DFT results

AgTaO3 (silver tantalum oxide) (R-3c) by HSE (remark: doubtful: two programs disagree under PBEsol) → lowest optical phonon frequency at Γ (imaginary shown as negative) -38.75 cm-1
GaAlN2 (P-4m2) by GGA-PBEsol → calculated lowest direct bandgap 2.707 eV
HgZn3TeSe3 (Pm) by GGA-PBEsol → GH 23.15 GPa, Hill-averaged Young's modulus 61.17 GPa, VRH Poisson's ratio 0.321, longitudinal wave velocity of the polycrystalline aggregate 3.739 km s⁻¹, S-wave velocity of the polycrystalline material 1.919 km s⁻¹
intermetallic MoNiAl2 (Fm-3m), (001) in-plane biaxial strain of +1% by GGA-PBEsol → lowest optical phonon frequency at Γ (imaginary shown as negative) 177.2 cm-1, ρph(300 K) in the ab plane 30.29 μΩ-cm, c-axis electron-phonon resistivity at room temperature 34.51 μΩ-cm, λ 0.866, electronic mean free path at room temperature 2.504 nm
PdNO2F6 (Cmmm), under 1.5 GPa pressure by rVV10 → N(E) within ~0.2 eV of EF 0.617 states/eV per atom, spin polarisation near the Fermi level -62.21 %, largest atomic spin magnetic moment 0.348 μB
intermetallic CaYPtGa (Amm2) by WC → mean atomic volume 23.0 Å³ per atom
PdAu2InSb (palladium gold indium antimonide) (P3m1) by HSE (remark: doubtful: the cell is unstable against strain in DFT) → single-crystal elastic constant C11 113.3 GPa, single-crystal elastic constant C12 115.8 GPa, single-crystal elastic constant C13 87.68 GPa, single-crystal elastic constant C33 90.96 GPa, single-crystal elastic constant C44 18.34 GPa
BaPdPO6 (P312) by r2SCAN+rVV10 → N(E) within ~0.2 eV of EF 0.549 states/eV per atom
intermetallic Ta3Nb4 (I4/mmm), (001) in-plane biaxial strain of -2.4% by AM05 → calculated bandgap energy 0.00 eV
Tl2SrSnTe4 (thallium strontium tin telluride) (I-42m) by GGA-PBEsol → GH 6.34 GPa, Hill-averaged Young's modulus 17.50 GPa, single-crystal elastic constant C11 36.87 GPa, single-crystal elastic constant C12 14.74 GPa, single-crystal elastic constant C13 16.95 GPa, single-crystal elastic constant C33 50.38 GPa
V2NSb (P63/mmc) by HSE → mean atomic volume 13.4 Å³ per atom
intermetallic Y3CuZn2 (P4/mmm) by GGA-PBEsol → bulk elastic modulus 70 GPa
C38-type MnAlGe, +2% strain along the [001] axis, no transverse cell relaxation by r2SCAN+rVV10 → magnetization M 0.80 μB/atom; vs lab value: unstrained MnAlGe (Cu2Sb type, P4/nmm): saturation moment per atom 0.567 μB
L10 NiPt by r²SCAN → volumetric mass density 16.06 g/cc, mean distance to the closest neighbouring atom 2.620 Å, cell parameter a 2.709 Å, c lattice constant 3.574 Å, mean bond length between the Ni site and its 12 nearest neighbours 2.650 Å
CaAl2SnO6 (calcium aluminum tin oxide) (R3) by MACE-MPA-0 (machine-learned potential) → GH 84.02 GPa, Hill-averaged Young's modulus 214.0 GPa, single-crystal elastic constant C11 325.4 GPa, single-crystal elastic constant C12 139.2 GPa, single-crystal elastic constant C13 68.77 GPa, single-crystal elastic constant C33 246.0 GPa
BaGa3Si (barium gallium silicide) (I4mm) by GGA-PBEsol → bulk elastic modulus 60 GPa
AsSeCl (P3m1), under 2 GPa pressure by LDA (remark: without LO-TO splitting) → ω_max(Γ) 287 cm-1
CoGe2 (Cmce) by PET-MAD-S 1.6 (machine-learned potential) → mean atomic volume 14.0 Å³ per atom
LaCuNiP2 (I-4m2) by GGA-PBEsol → N(E) within ~0.2 eV of EF 0.472 states/eV per atom, GH 46.27 GPa, Hill-averaged Young's modulus 121.9 GPa, single-crystal elastic constant C11 237.8 GPa, single-crystal elastic constant C12 59.57 GPa, single-crystal elastic constant C13 91.65 GPa
Cs2MgPbSe3S (Cm) by HSE → calculated bandgap energy 2.14 eV
CaInAlCl6 (calcium indium aluminum chloride) (P312) by HSE → me* 0.86 m_0
HfZrTiS6 (hafnium zirconium titanium sulfide) (Cm) by LDA → calculated bandgap energy 0.37 eV
beta-Ga2O3, (010) in-plane biaxial strain of -1.5% by GFN1-xTB (tight binding) → strain-induced change in total energy 3.929 meV/atom, mean in-plane normal stress in the tension-positive convention -3.830 GPa
SrAuAs (strontium gold arsenide) (P63/mmc) by LDA (remark: doubtful: it includes the strain energy of another functional's geometry) → ΔEf -0.97 eV per atom